Computed values

HSE06 predicts that Si substituting for Ti in an orthorhombic Hf$_{0.5}$Zr$_{0.5}$O$_{2}$ capacitor with TiN(111) electrodes and 5.6 additional O atoms per nm² (interface 1, electrode-side interfacial plane, coordination 3 N + 3 O, 6.3×10^13 cm^-2) (remark: one site in one model; run without spin) has a silicon Bader charge of 3.10 e.